Simulation summary

trigonal CdPbS<sub>2</sub> in P3m1; r2SCAN; theoretical band gap: 1.5 eV
MgHg3S2Se2 in R-3m, on the lattice of MgPb3S2Se2; r2SCAN; density of states within about 0.2 eV of the Fermi level: 0.467 states/eV per atom
rhombohedral Rh<sub>3</sub>Li<sub>2</sub>NaS<sub>6</sub> in R-3, +0.8% uniaxial strain along [0001]; HSE06; theoretical smallest direct gap: 2.154 eV; hole mass (harmonic mean over directions): 1.490 m_e; energy relative to the unstrained cell: 0.268 meV/atom; uniaxial stress, positive in tension: 0.658 GPa
Ta2Re2STe7 in P3m1, on the lattice of V2Re2STe7; r2SCAN+rVV10; magnetic moment: 0.2 μB/atom
hexagonal GaFe<sub>6</sub>Ge in P-6m2; PET-OMat-S (machine-learned potential); formation energy: -0.1 eV/atom
CCl3F3Si in C2/m, at 1.5 GPa; r2SCAN+D3(BJ); theoretical band gap: 6.7 eV
tetragonal strontium hydride fluoride (SrHF) in P4/nmm; GAM; volume: 17 Å³/atom
hexagonal Zn<sub>3</sub>Nb<sub>4</sub> in P6/mmm; PET-OMat-S (machine-learned potential); elastic constant C44: 70.41 GPa; Poisson's ratio (Hill average): 0.275; longitudinal speed of sound in a polycrystal: 5.487 km/s; transverse speed of sound in a polycrystal: 3.057 km/s; elastic Debye temperature: 397.8 K
RbNbP2O8 in C2/m; PBEsol; volume: 16 Å³/atom
tetragonal AlAuSe<sub>2</sub> in I-42d; HSE06; theoretical smallest direct gap: 1.101 eV; hole mass (harmonic mean over directions): 0.309 m_e
TiW2Al5 in P4/mmm, +0.5% uniaxial strain along [110]; HSE06; theoretical band gap: 0.0 eV
Mg3Y3PtCu2 in P-62m, at 8 GPa; r2SCAN; volume: 19 Å³/atom